Computed values

Task: estimate the DFT-r2SCAN result for H interstitial in amorphous In-Ga-Zn-O (In:Ga:Zn = 1:4:1) (remark: a learned potential made the glass; not checked against measurements; some of its traps are shallow in r2SCAN, and may ionise in a larger cell).
Answer: between-site standard deviation of E_OH − E_hydride (charge state -1, OH adjacent to two trapped electrons) 0.51 eV

Q: What does scalar-relativistic CCSD(T) give for an isolated neutral Ne–Ge atom pair (energy: CM frame, scattering: classical, potential: repulsive part, state: lowest found) (remark: not checked against measurements)?
A: The momentum transfer cross-section σ_mt at a collision energy of 100 eV is 2.71 Å².